Simulation summary

Compound	Symmetry	System	Theory	Remark	Result
NiAu5In4	C2/m	(110) surface, 11.8 Å film	HISS	-	calculated E_gap 0.00 eV
RbFeMo₂O₈	P3̄, no. 147	(101̄0)-oriented surface, 4.9 Å thick	HSEsol	not the ground state	ionisation energy 8.74 eV
HgZnS₂	I4̄2d, no. 122	Li at the Zn position, on 1 of 8 sublattice sites	DFT-r2SCAN	-	unit-cell parameter a 5.647 Å; lattice parameter c 11.27 Å; average distance from the dopant site to its 4 nearest neighbors 2.380 Å; ΔV/V (per-atom volumes) -0.143 %
RbGeFBr₂	P2₁/m, no. 11	Bi at the Ge position, on 1 of 6 sublattice sites	DFT-HSE06	-	substitution energy E_sub 1.28 eV